Within MACE-MPA-0 (machine-learned potential), Fe2AsPSe2 (space group P21) is found to have an isotropic aggregate V_S of 3.825 km s⁻¹ and a θ_D from elastic constants of 509.1 K. PbSnCd2PAs3 (space group P1) was studied in PBEsol, where its isotropic aggregate V_S equals 1.945 km s⁻¹ and its θ_D from elastic constants equals 213.4 K. Cd6Zn6S9Te2Se (space group P31m) was studied in MACE-MPA-0 (machine-learned potential), where its isotropic aggregate V_S equals 2.028 km s⁻¹ and its θ_D from elastic constants equals 231.5 K. GaAl3Ag4Te8 (space group P1) was studied in PET-OMat-S (machine-learned potential), where its isotropic aggregate V_S equals 1.643 km s⁻¹ and its θ_D from elastic constants equals 174.1 K. Zn2Be2Te3S (space group Cm) was studied in PET-OMat-S (machine-learned potential), where its isotropic aggregate V_S equals 2.366 km s⁻¹ and its θ_D from elastic constants equals 272.8 K. Within PET-OMat-S (machine-learned potential), Zn4Ca4As3PH4 (space group Cm) is found to have an isotropic aggregate V_S of 3.097 km s⁻¹ and a θ_D from elastic constants of 390.0 K. Rh3IrHf4As4 (space group P-43m) was studied in PBEsol, where its isotropic aggregate V_S equals 2.315 km s⁻¹ and its θ_D from elastic constants equals 294.2 K. AuHgNi10 (space group C2/m) was studied in SevenNet-0 (machine-learned potential), where its isotropic aggregate V_S equals 2.072 km s⁻¹ and its θ_D from elastic constants equals 302.8 K. Within EAM (force field), Ni3PtPd3Al (space group C2/c) is found to have an isotropic aggregate V_S of 2.130 km s⁻¹ and a θ_D from elastic constants of 299.3 K. Within PBEsol, MnMgSi (space group P4/nmm) is found to have an isotropic aggregate V_S of 3.707 km s⁻¹ and a θ_D from elastic constants of 496.9 K. Within r²SCAN, Ir2RuTiO8 (space group Imm2) is found to have an isotropic aggregate V_S of 3.422 km s⁻¹ and a θ_D from elastic constants of 521.2 K. Pt2WTa5 (space group P-4m2) was studied in EAM (force field), where its isotropic aggregate V_S equals 1.925 km s⁻¹ and its θ_D from elastic constants equals 247.0 K. Rh4Ti4AsP3 (space group P-43m) was studied in r²SCAN, where its isotropic aggregate V_S equals 3.106 km s⁻¹ and its θ_D from elastic constants equals 412.6 K. CsK3Au4 (space group Im-3m) was studied in AM05, where its isotropic aggregate V_S equals 1.134 km s⁻¹ and its θ_D from elastic constants equals 118.6 K. Within PBEsol, Tl2HSBr (space group P21/m) is found to have an isotropic aggregate V_S of 0.920 km s⁻¹ and a θ_D from elastic constants of 105.0 K. Within MACE-MPA-0 (machine-learned potential), WLiNaO4 (space group R3) is found to have an isotropic aggregate V_S of 1.407 km s⁻¹ and a θ_D from elastic constants of 185.2 K. Within PET-MAD-S 1.6 (machine-learned potential), Zr4HfInN4 (space group Cm) is found to have an isotropic aggregate V_S of 3.021 km s⁻¹ and a θ_D from elastic constants of 408.5 K. InLuBa2O5 (space group Cm) was studied in SevenNet-l3i5+D3(BJ) (machine-learned potential), where its isotropic aggregate V_S equals 2.347 km s⁻¹ and its θ_D from elastic constants equals 299.5 K. Ti5ZrHfSc (space group Amm2) was studied in MACE-MPA-0 (machine-learned potential), where its isotropic aggregate V_S equals 2.488 km s⁻¹ and its θ_D from elastic constants equals 310.5 K. Pb2Cd2Rb3Cs (space group Pm) was studied in PET-OMat-S (machine-learned potential), where its isotropic aggregate V_S equals 1.018 km s⁻¹ and its θ_D from elastic constants equals 93.96 K. CoAlIr4Pt6 (space group Amm2) was studied in MACE-MPA-0 (machine-learned potential) (remark: not the ground state), where its isotropic aggregate V_S equals 2.370 km s⁻¹ and its θ_D from elastic constants equals 322.9 K. Within MACE-MPA-0 (machine-learned potential), Fe10B4GaGe (space group I422) is found to have an isotropic aggregate V_S of 3.643 km s⁻¹ and a θ_D from elastic constants of 558.7 K. Within PBEsol, TiTaNi2Al2Si2 (space group Pmm2) is found to have an isotropic aggregate V_S of 3.134 km s⁻¹ and a θ_D from elastic constants of 437.3 K. Sc4As2PSe (space group P4/mmm) was studied in HSEsol, where its isotropic aggregate V_S equals 3.844 km s⁻¹ and its θ_D from elastic constants equals 471.9 K.